Calculations on a Zn atom (bonded to 4 O; 3.77 Å from the defect) at interstitial H (charge -1; as H on metal; nearest metals Ga at 1.6 Å, Zn at 2.0 Å, Ga at 2.6 Å, Zn at 3.1 Å and In at 3.2 Å) in amorphous InGaZnO4 of low density (5.53 g/cm³) with LAK on r²SCAN geometries (remark: such values missed their lab check; a learned potential made the glass; usually not the lowest form at this charge) yield a nuclear quadrupole coupling constant C_Q of ⁶⁷Zn of 14.2 MHz.